First-principles data

Q: What does r2SCAN give for Y3NiIn2Ga3 intermetallic [P-62m]?
A: The cell length a is 7.131 angstrom, the c-axis lattice parameter is 4.328 angstrom, the volumetric mass density is 6.658 g/cm3, the mean nearest-neighbour distance is 2.741 angstrom and the separation of the closest pair of atoms is 2.689 angstrom.

Task: estimate the r2SCAN result for Ge2HfTiO6 [R3m].
Answer: cell length a 5.633 angstrom and c-axis lattice parameter 14.32 angstrom

Task: estimate the r2SCAN result for In substituting for Sb in Pt6CuSb [Fm-3m] (1 in 4).
Answer: cell length a 7.909 angstrom, doped-site bond distance d_avg, averaged over the 12 nearest neighbours 2.796 angstrom and relative change in mean atomic volume -0.226 %

Q: What does r2SCAN give for strontium rhodium nickel antimonide (Sr2Rh4NiSb3) [P-4m2]?
A: The cell length a is 4.410 angstrom and the c-axis lattice parameter is 10.69 angstrom.